DFT results

Q: What does DFT-PBEsol give for ZnCr (P4/nmm) (magnetic configuration: parallel)?
A: The largest local spin magnetic moment μ_spin is 0.000 μB and the electronic density of states near the Fermi level (within about 0.4 eV) is 0.691 states/eV per atom.

Task: estimate the DFT-PBEsol result for VTe (vanadium monotelluride) (Cmcm) (under uniaxial strain of +2.4% in the [100] direction) (remark: doubtful: the result may have an error that comes from the set-up or the analysis).
Answer: largest local spin magnetic moment μ_spin 1.827 μB

Task: estimate the DFT (LDA) result for TaCoCu2Al4 (P4/mmm) (remark: doubtful).
Answer: largest local spin magnetic moment μ_spin 0.000 μB

Q: What does DFT (LDA) give for Al₂Ir₃Mn (P3̄m1) (90° spiral spin structure)?
A: The largest local spin magnetic moment μ_spin is 3.369 μB.

Task: estimate the DFT-r2SCAN result for FeSbO₄ (iron antimonate) (C2).
Answer: largest local spin magnetic moment μ_spin 3.973 μB

Q: What does DFT-r2SCAN give for FeRb₃O₄ (I4/mmm) (fixed K₃FeO₄ cell) (remark: doubtful: two programs disagree under PBEsol)?
A: The largest local spin magnetic moment μ_spin is 3.036 μB.

Task: estimate the DFT (LDA) result for Cu₃CoSc₄ (P4/mmm) (-2.4% (001) biaxial strain) (remark: doubtful).
Answer: largest local spin magnetic moment μ_spin 0.215 μB and strain-induced change in total energy 7.149 meV/atom

Q: What does DFT-HSE06 give for SmKO₂ (R3̄m)?
A: The largest local spin magnetic moment μ_spin is 5.003 μB.